First-principles data

α-cristobalite SiO2(101) with 4.9 single silanols per nm², band of the Si-O stretch of O bonded to Hf and Si (one mode per cell) at the reacting site after the step O-H* + Hf(MeCp)2Me(OMe) → O-Hf(MeCp)2(OMe)* + CH4, 1.6 nm² cell
functional: r²SCAN+rVV10
remark: not checked against measurements; the product may have lower forms
integrated IR absorption intensity per cell, polarised along the surface normal: 210 km/mol